DFT results

Within r2SCAN, neutral Co_Pt in CoPtNi2Al4 [I4/mmm] (32-atom cell, from the pure elements) is found to have an E_form of 0.8 eV.
Neutral Zn_Si in IrRhZnSi [F-43m] (64-atom cell, from the pure elements) was studied in r2SCAN, where its E_form equals -0.5 eV.
Within r2SCAN, neutral Cu_Mg in Mg3Y3Au2Cu [P31m] (27-atom cell, from the pure elements) is found to have an E_form of 0.4 eV.
Neutral Rh_Ge in CaPdRhGe2 [I-4m2] (25-atom cell, from the pure elements) was studied in HSE06 (remark: doubtful: it includes the strain energy of another functional's geometry), where its E_form equals 1.0 eV.
Neutral N_S in NiC2N2S2 [C2/m] (42-atom cell, from the pure elements) was studied in PET-OMat-S (machine-learned potential) (remark: doubtful: it includes the strain energy of another functional's geometry), where its E_form equals 1.2 eV.
Neutral V_O (site 2 of 2) in Mg2ScTaO6 [R3] (40-atom cell, from the pure elements) was studied in r²SCAN+D3(BJ), where its E_form equals 7.1 eV.
Within GAM, neutral S_i in Cu2Cr3SbS8 [R-3m] (28-atom cell, from the pure elements) (remark: doubtful: it includes the strain energy of another functional's geometry) is found to have an E_form of 2.8 eV.
Within PBEsol, a neutral Si vacancy (site 1 of 3) in Ge2Si3C5 [Imm2] (50-atom cell, from the pure elements) is found to have an E_form of 6.5 eV.
Within PBEsol, a neutral Au vacancy (next to 6 Au and 8 Sc) in Sc4Au3Ge [R-3m] (32-atom cell, from the pure elements) is found to have an E_form of 2.2 eV.
A neutral Al vacancy (7-fold site) in Ca2Al3Si4 [P21] (36-atom cell, from the pure elements) was studied in r²SCAN-L (remark: doubtful: it includes the strain energy of another functional's geometry), where its E_form equals -0.3 eV.
Neutral O_i in silver bismuth tungstate [I-4] (24-atom cell, from the pure elements) was studied in LDA (remark: doubtful: it includes the strain energy of another functional's geometry), where its E_form equals 1.3 eV.
Within PET-OMat-S (machine-learned potential), neutral V_Co (next to 6 Co, 1 Mo and 5 W) in W2MoCo3 [Pmm2] (36-atom cell, from the pure elements) is found to have an E_form of 1.8 eV.
Neutral V_N (site 5 of 6) in HfZrTi4N6 [P3m1] (48-atom cell, from the pure elements) was studied in r²SCAN+SOC (remark: doubtful: it includes the strain energy of another functional's geometry), where its E_form equals 3.0 eV.
Within r2SCAN, neutral V_Y (site 1 of 2) in Y2Cu2GeSn [P3m1] (24-atom cell, from the pure elements) is found to have an E_form of 3.6 eV.
Within r²SCAN+rVV10, neutral V_Ga (site 1 of 3) in La2IrAu3Ga4 [P-4m2] (30-atom cell, from the pure elements) is found to have an E_form of 1.5 eV.
Neutral V_In in Ti2InGa [P4/mmm] (32-atom cell, from the pure elements) was studied in r2SCAN, where its E_form equals 2.2 eV.
Neutral V_S (site 3 of 3) in Pb7S5Se2 [I4/mmm] (28-atom cell, from the pure elements) was studied in r2SCAN (remark: doubtful: it includes the strain energy of another functional's geometry), where its E_form equals 2.3 eV.
Within r2SCAN, neutral V_Fe in MnFe2Ni [I4/mmm] (36-atom cell, from the pure elements) (remark: doubtful: it relaxed to a cell whose proportions differ from the given one's by over 8%) is found to have an E_form of 1.8 eV.
A neutral Te vacancy (site 2 of 4) in MgZn3S2Te2 [P3m1] (48-atom cell, from the pure elements) was studied in r2SCAN, where its E_form equals 2.7 eV.
Within AM05, neutral S_i in Sn3Ge3STe5 [P1] (24-atom cell, from the pure elements) (remark: doubtful: it includes the strain energy of another functional's geometry) is found to have an E_form of 0.9 eV.
Within PBEsol, neutral K_Cs in CsK2InCl6 [R3] (40-atom cell, from the pure elements) is found to have an E_form of 0.2 eV.
Neutral Ga_i in Ba2Pd6GaAs [R-3m] (30-atom cell, from the pure elements) was studied in SOGGA (remark: doubtful: it includes the strain energy of another functional's geometry), where its E_form equals 0.0 eV.
Neutral V_Cr in CrRu5Si4 [P4/mmm] (40-atom cell, from the pure elements) was studied in PBEsol (remark: not the ground state), where its E_form equals 1.1 eV.
Within r2SCAN, a neutral F interstitial in MgScAlO4 [Imma] (28-atom cell, from the pure elements) is found to have an E_form of 0.9 eV.